Calculated properties

* Cu3AgIr (space group Cm, no. 8), (001) biaxial strain, ε = +3.6%: PET-OMAD-S (machine-learned potential) elastic strain energy 33.09 meV atom⁻¹, average in-plane stress (σ_xx + σ_yy)/2 (tensile > 0) 10.09 GPa
* tetragonal MoGe2, [100] axis strained by -3.6%, remaining dimensions unchanged: PET-MAD-S 1.6 (machine-learned potential) elastic strain energy 19.14 meV atom⁻¹, uniaxial stress (tension positive) -11.61 GPa
* GaMnGe (space group P4/nmm, no. 129), (100) biaxial strain, ε = -1.2%: HISS (remark: doubtful) elastic strain energy 2.926 meV atom⁻¹, average in-plane stress (σ_xx + σ_yy)/2 (tensile > 0) -2.222 GPa
* WC-type NbN, (10-10) in-plane biaxial strain of -3%, no out-of-plane cell relaxation: PET-OMat-S (machine-learned potential) elastic strain energy 55.00 meV atom⁻¹, average in-plane stress (σ_xx + σ_yy)/2 (tensile > 0) -28.36 GPa